Calculations on a (101) slab of Nb5WMn4 (P4/mmm) (6.0 Å thin film) with r2SCAN meta-GGA (remark: doubtful: the cells may be in different spin or electronic states, so their differences needn't come from the stated change) yield a vacuum work function of 3.96 eV. Calculations on a sheet of HfTaS2Se2 (Cm) (1 monolayer) with r²SCAN+D3(BJ) yield a vacuum work function of 5.33 eV. Calculations on a (110) slab of Ir3Ni (P4/mmm) (5.7 Å thin film) with HSE06 hybrid DFT yield a vacuum work function of 5.29 eV. Calculations on Cl_Te (site 2 of 3) in a sheet of Ta2Te3 (site fraction 1/18) with HSE06 hybrid DFT yield a vacuum work function of 4.80 eV. With GGA-PBEsol, we obtain for a (100) slab of KNaSmNbO5 (P4/nmm) (11.3 Å thin film) a vacuum work function of 2.85 eV. Calculations on a (11-20) slab of BaAgZn2 (R3m) (4.5 Å thin film) with GGA-PBEsol yield a vacuum work function of 3.03 eV. With MS-PBEl, we obtain for a (110) slab of TiW4 (I4/m) (5.0 Å thin film) a vacuum work function of 4.04 eV. With r²SCAN+SOC, we obtain for a (001) slab of AuSn2 (C2/c) (6.4 Å thin film) a vacuum work function of 4.42 eV. Calculations on a (110) slab of Sc3AuAl2 (P4/mmm) (4.8 Å thin film) with HLE17 yield a vacuum work function of 3.62 eV. Calculations on the (11-20) surface of CaYPt4In2 (P-6m2) (11.3 Å film) with HSE06 hybrid DFT yield a vacuum work function of 3.87 eV. With r²SCAN+rVV10, we obtain for a (001) slab of CaMg4Pd2 (P42/mnm) (11.0 Å thin film) a vacuum work function of 3.79 eV. Calculations on the (0001) surface of Mg2Sc2Ag3 (R-3m) (14.2 Å film) with HSE06 hybrid DFT yield a vacuum work function of 3.70 eV.